Task: estimate the r2SCAN meta-GGA result for CoNi2Sn2S2 in C2/m.
Answer: crystallographic density D$_{x}$ 7.02 g cm⁻³, signed distance to the hull of all other phases (positive above) 34 meV per atom, cohesive energy 4.13 eV/atom and Fermi-level density of states 0.29 per eV per atom

Q: What does r2SCAN meta-GGA give for CaLaAlSiO$_{6}$(110) surface in F$\bar{4}$3m?
A: The γ$_{surf}$ is 1.52 J/m².

Task: estimate the r2SCAN+rVV10 result for BaMn(BO3)2 in R-3.
Answer: largest site-resolved magnetic moment 2.52 μB, saturation magnetization 0.00 T and energy gain of the FM state over the most stable alternative spin configuration -1 meV per magnetic atom

Task: estimate the HSE06+D3 result for Bi$_{2}$GeS$_{4}$ in R$\bar{3}$m.
Answer: volume per atom 23.1 A^3/atom

Q: What does r2SCAN+rVV10 give for ZnNiBr$_{4}$ in Cmcm?
A: The volume per atom is 24.4 A^3/atom.

Task: estimate the r2SCAN meta-GGA result for Pd4B in Pm.
Answer: volume per atom 13.3 A^3/atom

Task: estimate the r2SCAN+rVV10 result for NiCo$_{2}$Ta$_{3}$Te$_{6}$ in P31m.
Answer: ΔH$_{f}$ -0.37 eV/atom

Q: What does SCAN give for Be4CdPo5 in I-4?
A: The total magnetic moment per atom is 0.00 Bohr magnetons per atom.

Q: What does r2SCAN meta-GGA give for the (100) surface of triclinic N6H24Tl3Mg8RuF27 in P1 (remark: may be polar)?
A: The γ$_{surf}$ is 0.71 J/m².

Q: What does r2SCAN meta-GGA give for Gd$_{2}$HfO$_{5}$ in Cmcm?
A: The computed band-gap energy is 4.25 eV.

Q: What does HSE06 hybrid DFT give for Ni$_{3}$In$_{2}$Si$_{3}$O$_{12}$ in Pnma?
A: The computed band-gap energy is 4.60 eV.

Q: What does HSE06 hybrid DFT give for YTa$_{3}$O$_{9}$ in P2$_{1}$/m?
A: The computed minimum direct energy gap is 5.09 eV and the bandgap calculated with spin–orbit coupling (SOC) is 4.89 eV.

Task: estimate the HSE06+D3 result for Ge$_{7}$Se$_{12}$Cl$_{4}$ in P$\bar{4}$.
Answer: computed band-gap energy 2.56 eV

Q: What does DD-r2SCANH with spin-orbit coupling give for Cd$_{3}$Zn$_{7}$Cl$_{16}$ in Pm?
A: The DD-r²SCANH E$_{g}$(min. direct) − E$_{g}$(fundamental) is 0.12 eV.

Task: estimate the HSE06 hybrid DFT result for LaZnSbO in P4/nmm.
Answer: ΔH$_{f}$ -1.88 eV/atom

Q: What does r2SCAN meta-GGA give for LiGa$_{2}$Al$_{3}$O$_{8}$(100) surface in P4$_{3}$32?
A: The ionization potential is 6.00 eV.

Q: What does r2SCAN+rVV10 give for Sn3I4Br2 in Fdd2?
A: The G is 6 GPa and the Young's modulus is 15 GPa.

Task: estimate the r2SCAN+rVV10 result for trigonal PdBa2I2 in No. 164.
Answer: total magnetic moment per atom 0.00 Bohr magnetons per atom

Q: What does r2SCAN meta-GGA give for Y$_{2}$Zr$_{7}$O$_{2}$N$_{8}$ in R$\bar{3}$m?
A: The computed band-gap energy is 0.00 eV.

Q: What does r2SCAN meta-GGA give for Lu$_{5}$Si$_{5}$O$_{17}$ in P1?
A: The total magnetic moment per atom is 0.00 Bohr magnetons per atom.

Task: estimate the r2SCAN meta-GGA result for Y$_{10}$HfN$_{12}$ in Cm.
Answer: B$_{0}$ 165 GPa

Q: What does RPBE give for Mn$_{3}$Pd$_{2}$ in C2/m (face: (1 0 0)) (remark: on (100))?
A: The potential of zero charge (RPBE) is -1.77 V and the EDL capacitance calculated with the RPBE functional is 24.5 μF/cm².

Task: estimate the r2SCAN meta-GGA result for Hf3Ni4Si4 in Immm.
Answer: average vacancy-set energy 2.05 eV

Task: estimate the r2SCAN+rVV10 result for HgSbTeF$_{7}$ in P$\bar{1}$.
Answer: total magnetic moment per atom 0.00 Bohr magnetons per atom